DFT results

When bromine at the sulfur position ($\mathrm{Br_{S}}$) (next to 2 Sn and 1 Zr) in S4 Sn1 Zr1 (space group P2/m) (substitution level 1/16) is calculated with PBE+D3(BJ), the lattice constant a is 5.835 Å, the lattice constant b is 3.649 Å, the lattice constant c is 6.467 Å, the mean distance from the doped site to its 3 nearest neighbours is 2.859 Å and the change in volume per atom is 2.708 %.
We ran PBE on Al1 Cu2 In1 O4 (space group P$\bar{3}$m1) and found that its lattice constant a is 3.105 Å and its lattice constant c is 11.65 Å.